Simulation summary

* Ca2Pt7GaAs3 [I-4m2]: DFT-r2SCAN spectral extent of optical hyperbolicity 0.00 eV, mean interband ε″ (800–2500 nm) 35
* ordered Ta2.5Nb0.5W2 [P4/mmm]: DFT-r2SCAN spectral extent of optical hyperbolicity 0.00 eV, mean interband ε″ (800–2500 nm) 25
* Sr2Au4In3Sn [P-4m2]: DFT-r2SCAN spectral extent of optical hyperbolicity 0.00 eV, mean interband ε″ (800–2500 nm) 43
* ScZr2Ag [Cm]: DFT-r2SCAN spectral extent of optical hyperbolicity 0.00 eV, mean interband ε″ (800–2500 nm) 46
* Y3ZrIr4 [P4/mmm]: DFT-r2SCAN spectral extent of optical hyperbolicity 0.00 eV, mean interband ε″ (800–2500 nm) 44
* Hf4Ge2CN [P-3m1]: DFT-r2SCAN spectral extent of optical hyperbolicity 0.00 eV, mean interband ε″ (800–2500 nm) 28
* Ba2PtAu3Sn4 [P-4m2]: DFT-r2SCAN spectral extent of optical hyperbolicity 0.00 eV, mean interband ε″ (800–2500 nm) 28
* YRhBi2 [I4/mmm]: r²SCAN+rVV10 spectral extent of optical hyperbolicity 0.00 eV, mean interband ε″ (800–2500 nm) 41